Calculated properties

compound & space group & case & theory & C33 [GPa] & C44 [GPa] & isotropic Poisson ratio (VRH) & speed of sound (longitudinal, polycrystalline) [km s⁻¹] & v$_{t}$ (polycrystal) [km s⁻¹] & elastic-constant Debye temperature T$_{D}$ [K] \\
\hline
Au2AlGaO4 & R-3m & on the lattice of Ag2AlGaO4 & HSE06 & 488.9 & 34.41 & 0.329 & 5.315 & 2.681 & 396.1 \\